DFT results

Compound, Symmetry, Method, Square root of the Fermi-surface average of v_F² [10⁵ m/s], a-axis plasma frequency [eV], Plasma frequency ω_p along b [eV], "ω_p,c [eV]"
GaAl₂C (gallium aluminum carbide), P6₃/mmc, r2SCAN, 10.48, 6.50, 6.50, 3.29
InS2, R3m, r2SCAN, 4.35, 2.33, 2.33, 5.81
TlTiS₂ (thallium titanium sulfide), P6₃/mmc, r2SCAN, 5.16, 4.98, 4.98, 1.61
TiWN3, Imm2, r2SCAN, 4.83, 4.90, 3.97, 2.32